Simulation summary

## Mg2AgAu (Fm-3m, cubic)
r²SCAN results
V/N: 18 Å3/atom

## NiCuAl (Cm, monoclinic), (010)-oriented surface, 6.8 Å film
AM05 results
remark: doubtful: it includes the strain energy of another functional's geometry
surface formation energy: 2.3 J/m^2

## TaC (F-43m, cubic), (110)-oriented surface, 6.8 Å film
GGA-PBEsol results
ionisation energy: 4.3 eV

## wurtzite InP (P63mc), (10-10) surface, 7.2 Å film
r²SCAN results
remark: doubtful: it includes the strain energy of another functional's geometry
surface formation energy: 0.6 J/m^2
lab value: InP (F-43m): surface energy 0.86 J/m² ((110) face, fracture surface energy)

## PbTiCl6 (R3, rhombohedral)
PBE+D3(BJ) results
a-axis lattice constant: 6.779 Å
unit-cell parameter c: 16.41 Å
crystallographic density Dx: 3.570 g/cm3
average nearest-neighbor distance: 2.416 Å
mean layer spacing: 5.469 Å

## GaSe (P-6m2), sheet, 1 layer
PBE+D3(BJ) results
electron affinity (EA): 3.8 eV
lab value: GaSe (phase not stated): electron affinity 3.35 eV

## AlSb2BiTe5 (P3m1), neutral Te vacancy (site 3 of 5), 36-atom cell, from the pure elements
SevenNet-l3i5 (machine-learned potential) results
remark: doubtful: it includes the strain energy of another functional's geometry
energy of formation: 1.1 eV

## AlB3N4, atomically thin sheet
HSE06 results
ionisation energy: 6.3 eV

## LiInSe2 (Pna21, orthorhombic), (010)-oriented surface, 12.6 Å film
rev-vdW-DF2 results
remark: doubtful: it includes the strain energy of another functional's geometry
surface formation energy: 0.5 J/m^2

## VSn4S10 (C2/m, monoclinic)
PET-OMat-S+D3(BJ) (machine-learned potential) results
remark: without LO-TO splitting
top zone-centre optical mode: 334 cm-1

## ordered CoSi0.5Ge0.5 (P4/mmm, tetragonal)
LDA results
net magnetization: 0.3 μB per atom

## 3R-MoS2, atomically thin sheet, 4 layers
LDA results
remark: doubtful
electron affinity (EA): 4.5 eV
lab value: MoS2 (P63/mmc): electron affinity 4 eV

## Li4TiO4 (Cmcm), neutral Ti vacancy, 36-atom cell, from the pure elements
vdW-DF-cx results
remark: doubtful: it includes the strain energy of another functional's geometry
energy of formation: 16.2 eV

## PbGe3TeSe3 (Cm)
GGA-PBE results
electron effective mass: 0.22 m₀

## ThCr2Si2-type BaZn2P2, neutral V_{Zn} center, 25-atom cell, from the pure elements
PET-OMat-S (machine-learned potential) results
energy of formation: 1.7 eV

## wurtzite InN (P63mc, hexagonal), C_{N} center, under -1.5% of biaxial strain in the (0001) plane, 5.56% C
GGA-PBE results
computed HOMO-LUMO gap: 0.000 eV